DFT results

Within SCAN, IrRh3Al12 (space group Imm2) (+5.4% shear strain between [100] and [001]) is found to have a DOS within ~0.4 eV of EF of 0.213 states/eV per atom.